Crystal  Space group  Case  Theory  Result
Ge7La8Si  Cm  -  HSE03  DOS within ~0.4 eV of E_F 0.658 states/eV per atom; mixing energy relative to LaGe and LaSi in the Cmcm structure 2.188 meV per atom
PdCu4Sb  F-43m  neutral Sb-on-Pd antisite, 24-atom cell  r2SCAN  DOS within ~0.4 eV of E_F 0.292 states/eV per atom
Fe4CoGe2  R-3m  Au substituting for Fe (next to 3 Co, 7 Fe and 4 Ge), 1 in 16  PBEsol  DOS within ~0.4 eV of E_F 0.647 states/eV per atom; DOS spin polarization near E_F -10.74 %; total magnetization of the cell 34.53 μB; max. atomic spin moment m_s 2.479 μB
TiMoSeTe3  P3m1  -  HSE06  DOS within ~0.4 eV of E_F 0.130 states/eV per atom
In2ScZr9  P4/mmm  point defect Pb_In, on 1 of 4 sublattice sites  MS-B86bl  DOS within ~0.4 eV of E_F 1.137 states/eV per atom
AlN3Ti2V2  P63/mmc  point defect S_N (next to 6 Ti), with 16.7% sulfur  SG4  DOS within ~0.4 eV of E_F 0.611 states/eV per atom
Rb2FeH4  I4/mmm  -  r2SCAN  DOS within ~0.4 eV of E_F 0.498 states/eV per atom; DOS spin polarization near E_F -96.38 %; max. atomic spin moment m_s 2.105 μB
HfInPd2  P4/mmm  neutral point defect V_Hf, 32 atoms/cell  HSE06  DOS within ~0.4 eV of E_F 0.407 states/eV per atom
As6La5Y  C2/m  neutral point defect Y_i, 36 atoms/cell  AM05  DOS within ~0.4 eV of E_F 0.257 states/eV per atom
O5Ti4  I4/m  -  r2SCAN  DOS within ~0.4 eV of E_F 0.493 states/eV per atom
AlCu2Pt4Ru  P4/mmm  -  r2SCAN+SOC  DOS within ~0.4 eV of E_F 0.855 states/eV per atom
Sn3Ge8C3  Cm  -  LDA  DOS within ~0.4 eV of E_F 0.134 states/eV per atom